Calculations on AgSb2F12 [No. 2] with r2SCAN+rVV10 yield a F rms displacement from equilibrium along a, ⟨u_a²⟩^(1/2), at 298 K of 0.160 angstrom, an rms displacement u_rms of F along [010] at T = 298 K of 0.153 angstrom and a 298 K rms displacement ⟨u_c²⟩^(1/2) of fluorine atoms of 0.149 angstrom.
Calculations on HoRu3B2 [No. 191] with DFT (r2SCAN) yield a lowest bulk plasmon energy of 12.58 eV.
With DFT (r2SCAN), we obtain for Ni2Ir [No. 71] a width of the hyperbolic frequency range of 0.00 eV.
With DFT (r2SCAN), we obtain for a GaN channel with an a-Sc0.9Ti0.1O1.55 dielectric (remark: a learned potential made the glass) a density of the dielectric of 3.696 g/cm3 and an insulator ε∞ of 4.260.
Calculations on Rb3Ce3USe8 [R-3m] with r2SCAN+rVV10 yield a cohesive energy Ec of 4.78 eV atom⁻¹ and a mass per unit volume of 4.95 g/cm3.
Calculations on 197Au Mössbauer spectroscopy of C16H18AuCl2NO2 [No. 2] with r2SCAN+rVV10 yield an Au quadrupole splitting of 4.43 mm/s, a Vzz at the Au nucleus of 40.7 ×10²¹ V/m² and an asymmetry parameter of the electric field gradient at Au of 0.40.
With DFT (r2SCAN), we obtain for Ti4MnRh [No. 123] a Néel temperature of 405 K.
Calculations on YCoSn [No. 12] with r2SCAN + spin-orbit coupling yield a magnetic anisotropy constant K of 0.32 MJ/m³ and a MCA energy of 0.12 meV per magnetic atom.
Calculations on tetragonal K2PtCl4(111) on a cubic SiC2N4(110) substrate with r2SCAN+rVV10 yield a separation work of 0.19 J m⁻² and a shortest interfacial contact distance of 2.89 angstrom.
Calculations on a-Si0.63Al0.22La0.15O1.23N0.39 with r2SCAN+U with HSE06's shift (remark: a learned potential made the glass) yield a computed optical gap E_opt from Tauc extrapolation of 4.962 eV and a refractive index at 633 nm of 1.748.
With DFT (r2SCAN), we obtain for BaPdO3 [P63cm] (at 300 K) a κL of 11 W/m·K, a lattice thermal conductivity at a crystallite size of 100 nm of 8.7 W/m·K and a lattice contribution to the thermal diffusivity of 5.0 mm²/s.
Calculations on Ag3NpCl7 [No. 8] with r2SCAN+rVV10 shifted to the HSE06 gap yield a computed absorption edge offset above Eg of 0.11 eV.
With DD-RSH-CAM, we obtain for a H interstitial (H_i) in AgScSe2 [No. 164] an E(+1/-1) - E_VBM of 0.94 eV and an E_CBM - E(+1/-1) of 0.77 eV.
Calculations on holes in BaB4O7 [Pnma] with r2SCAN + spin-orbit coupling yield a maximum power factor per unit relaxation time (PF/τ) at 600 K of 18 ×10¹⁰ W/(m K² s) and a maximum power factor per unit relaxation time (PF/τ) at 900 K of 20 ×10¹⁰ W/(m K² s).
With r2SCAN+U, we obtain for Mn3WO6 [No. 146] a 1D u_rms(Mn) at 298 K of 0.085 angstrom, a 1D u_rms(W) at 298 K of 0.064 angstrom and a 1D u_rms(O) at 298 K of 0.085 angstrom.
Calculations on U2N2Te [No. 139] with DFT (r2SCAN) yield a ⟨q_Bader⟩(U) of 2.10 e, a ⟨q_Bader⟩(N) of -1.54 e and a ⟨q_Bader⟩(Te) of -1.12 e.
With DFT (r2SCAN), we obtain for Li2Hg(HF2)F4 [No. 12] an absolute value of eQV_zz/h at the mercury nucleus of 126 MHz and a highest Hg NQR frequency of 62.9 MHz.
With GW (G0W0 from r2SCAN), we obtain for KCuS [No. 62] a computed energy gap of 3.50 eV.
With HSE06 + spin-orbit coupling, we obtain for hole carriers in WS2 [No. 187] a maximum power factor per unit relaxation time (PF/τ) for Seebeck magnitudes ≥ 100 μV/K at 300 K of 2.8 ×10¹⁰ W/(m K² s) and a maximum power factor per unit relaxation time (PF/τ) for Seebeck magnitudes ≥ 100 μV/K at 600 K of 11 ×10¹⁰ W/(m K² s).
Calculations on the 193Ir Mössbauer spectrum of Ti2IrN [R-3m] with DFT (r2SCAN) yield an Ir quadrupole splitting of -2.59 mm/s, a Vzz at the Ir nucleus of -16.8 ×10²¹ V/m² and an asymmetry parameter of the electric field gradient at Ir of 0.00.
With GW (G0W0 from HSE06), we obtain for ZnRhF6 [No. 148] a computed energy gap of 3.81 eV.
Calculations on P-62m TaN(11-20) on R-3m Sb(0001) with r2SCAN+rVV10 yield a contact potential difference Φ(TaN) − Φ(Sb) of 0.99 eV.
Calculations on ordered AlAs0.5P0.5 [No. 115] with DFT (r2SCAN) yield a 1D u_rms(Al) at 0 K of 0.051 angstrom, a 1D u_rms(As) at 0 K of 0.040 angstrom and a 1D u_rms(P) at 0 K of 0.048 angstrom.
With DFT (r2SCAN), we obtain for BaIrO3 [No. 15] a spin-wave stiffness constant D of 211 meV Å² and an exchange stiffness constant of 1.2 pJ/m.
With DFT (r2SCAN), we obtain for Co3PtAl4 [No. 123] (remark: The state that began with all its spins parallel has moments of quite other sizes and reversed spins on Co2, and lies 53 meV per spin above this order in r2SCAN, which is far more than spins in those directions do in the model. So its spins don't follow the model, and none of these values can be relied on) a Néel temperature of 235 K, a magnetic ordering temperature in the mean-field approximation of 333 K, a Weiss temperature θW of 77 K, a width of the magnon spectrum of 452 meV, a maximum magnon velocity of 95 km s⁻¹ and a lowest magnon propagation speed of 48 km s⁻¹.
With DFT (r2SCAN), we obtain for 193Ir Mössbauer spectroscopy of CoRhIr [No. 156] an Ir quadrupole splitting of 1.01 mm/s, a Vzz at the Ir nucleus of 6.57 ×10²¹ V/m² and an asymmetry parameter of the electric field gradient at Ir of 0.00.
With r2SCAN+rVV10, we obtain for hexagonal SrAg5(0001) on a rhombohedral Al6Ge5(10-11) substrate (remark: this method failed a lab check: work of separation) a separation work of 1.58 J m⁻².
With r2SCAN+rVV10 with HSE06 band edges, we obtain for the rhombohedral GeSb2Te4(0001)/hexagonal MoS2(0001) heterointerface (remark: this method missed its lab check) a band offset CBM(GeSb2Te4) − CBM(MoS2) of -0.28 eV.
Calculations on AgAlP2Se6 [No. 5] with r2SCAN+rVV10 yield a 1D u_rms(Ag) at 298 K of 0.187 angstrom, a 1D u_rms(Al) at 298 K of 0.111 angstrom, a 1D u_rms(P) at 298 K of 0.098 angstrom and a 1D u_rms(Se) at 298 K of 0.110 angstrom.
Calculations on VFePd6 [No. 123] with r2SCAN + spin-orbit coupling yield an orbital magnetic moment of vanadium with spins along c of 0.018 μB, an orbital magnetic moment of iron with spins along c of 0.060 μB, a V orbital magnetic moment (spin quantization axis along a) of 0.016 μB and a Fe orbital magnetic moment (spin quantization axis along a) of 0.057 μB.
With r2SCAN+U, we obtain for AgFe(SeO4)2 [No. 12] (temp. 300 K) a four-phonon share of heat-carrying phonon scattering in per cent of 17 and an off-diagonal contribution to lattice thermal conductivity in percent of 25.
Calculations on Pd3Pt2Zn3 [No. 71] with DFT (r2SCAN) yield a Vzz at the Pt nucleus of 9.41 ×10²¹ V/m² and an asymmetry parameter of the electric field gradient at Pt of 0.35.